DFT results

With r2SCAN, we obtain for a Zn atom (neighbours O at 1.96, 1.97, 1.98 and 1.99 Å; nearest metal Ga at 3.14 Å; 5.21 Å from the defect) at interstitial H (charge 0; as a hydroxyl; nearest metals Ga at 2.4 Å, Zn at 2.5 Å, Ga at 2.6 Å, Zn at 2.7 Å and Zn at 2.8 Å) in amorphous Ga-Zn-O with Ga:Zn = 1:2 (remark: not checked against measurements; a learned potential made the glass; the isotropic part lacks core polarization; this form is never the stable one in HSE06) an isotropic HFCC of ⁶⁷Zn of 17.9 MHz, a principal ⁶⁷Zn HFCC (smallest in magnitude) of 16.6 MHz, an intermediate-magnitude principal value of the ⁶⁷Zn hyperfine tensor of 17.3 MHz and a ⁶⁷Zn hyperfine tensor eigenvalue of greatest magnitude of 19.9 MHz.

With HSE06 on r2SCAN geometries, we obtain for a Zn atom (neighbours O at 1.95, 1.95, 1.96 and 2.00 Å; nearest metal In at 3.00 Å; 4.76 Å from the defect) at an O vacancy (charge +1; the missing O was bonded to 2 Ga and 1 Zn; nearest metals Ga at 1.8 Å, Zn at 2.0 Å, Ga at 2.6 Å, Ga at 3.0 Å and Zn at 3.5 Å) in amorphous InGaZnO4 cooled from the melt at 3 K/ps (remark: not checked against measurements; a learned potential made the glass; the isotropic part lacks core polarization; this form is never the stable one in HSE06) an isotropic HFCC of ⁶⁷Zn of 11.2 MHz, a principal ⁶⁷Zn HFCC (smallest in magnitude) of 10.3 MHz, an intermediate-magnitude principal value of the ⁶⁷Zn hyperfine tensor of 10.5 MHz and a ⁶⁷Zn hyperfine tensor eigenvalue of greatest magnitude of 12.7 MHz.

With r2SCAN, we obtain for a Zn atom (neighbours O at 1.90, 1.94, 2.04 and 2.16 Å; nearest metal Zn at 3.15 Å; 5.84 Å from the defect) at an O vacancy holding one H (charge 0; as H on metal; the missing O was bonded to 5 Zn; nearest metals Zn at 2.0 Å, Zn at 2.2 Å, Zn at 2.2 Å, Zn at 2.4 Å and Zn at 2.4 Å) in amorphous Ga-Zn oxide (Ga:Zn = 1:5) (remark: not checked against measurements; a learned potential made the glass; it may ionize in a larger cell; the isotropic part lacks core polarization; this form is never the stable one in HSE06) an isotropic HFCC of ⁶⁷Zn of 23.8 MHz, a principal ⁶⁷Zn HFCC (smallest in magnitude) of 23.1 MHz, an intermediate-magnitude principal value of the ⁶⁷Zn hyperfine tensor of 23.4 MHz and a ⁶⁷Zn hyperfine tensor eigenvalue of greatest magnitude of 24.8 MHz.

With LAK on r2SCAN geometries, we obtain for a Zn atom (neighbours O at 1.89, 2.06 and 2.07 Å; nearest metal Zn at 2.64 Å; 1.95 Å from the defect) with the most spin in its sphere at an O vacancy (charge +1; the missing O was bonded to 4 Zn; nearest metals Zn at 1.9 Å, Zn at 2.0 Å, Zn at 2.8 Å, Zn at 2.9 Å and Zn at 3.2 Å) in amorphous In-Ga-Zn oxide (In:Ga:Zn = 1:3:6) (remark: not checked against measurements; a learned potential made the glass; the isotropic part lacks core polarization; this form is never the stable one in HSE06) an isotropic HFCC of ⁶⁷Zn of 380 MHz, a principal ⁶⁷Zn HFCC (smallest in magnitude) of 368 MHz, an intermediate-magnitude principal value of the ⁶⁷Zn hyperfine tensor of 370 MHz and a ⁶⁷Zn hyperfine tensor eigenvalue of greatest magnitude of 402 MHz.